Computed values

Compound  Symmetry  System  Theory  Remark  EA [eV]  experiment
BiSb₃Se₃Te₃  Cm  nanosheet, 1 layer  LDA  -  4.84  -
rutile TiO₂(100)  -  4.6 Å film  rSCAN  -  4.74  TiO2 (rutile, P42/mnm): electron affinity = 4 eV (single crystal, vacuum-reduced n-type, derived using Au work function 4.9 eV, Au Schottky barrier height)
ZnO  -  (10-10)-oriented film, about 14 Å thick  PBE  -  4.95  -
CdCl₂  R-3m  nanosheet, 4 layers  LDA  -  4.41  -
GeSi5  Imm2  (010) surface, 11.6 Å film, hydrogen-capped  LDA  -  3.84  -
Hg₂Zn₃S₅(11-20)  R3m  7.8 Å film  LDA  -  4.50  -
LiGaS2  Pmn21  (100) surface, 17.1 Å film  LDA  -  4.01  -
PbCdSSe(11-20)  R3m  6.1 Å film  vdW-DF-cx  -  3.03  -
CsKS(110)  F-43m  5.5 Å film  PBE+D3(BJ)  -  1.30  -
WMoTe₄  Pmmn  nanosheet, 1 layer  HSE06@PBE  -  3.26  -
karrooite (MgTi2O5)  Cmcm  (001) surface, 5.0 Å film  PW91  -  3.28  -
BeCd₄Se₂Te₃(010)  Cm  4.3 Å film  HSE06@PBE  -  3.25  -
PbGePBr  Pmn2₁  nanosheet, 1 layer  rev-vdW-DF2  -  4.63  -
corundum-type Ga₂O₃(0001)  -  6.8 Å film  revPBE  -  3.97  Ga2O3 (β): electron affinity = 4 eV (bulk)
Sn₂GeS₂Se₄  Cm  nanosheet, 2 layers  PBE+D3(BJ)  doubtful  5.35  -
t-ZrO₂(100)  -  7.2 Å film  PBEsol  -  2.46  ZrO2 (phase not stated): electron affinity = 2.4 eV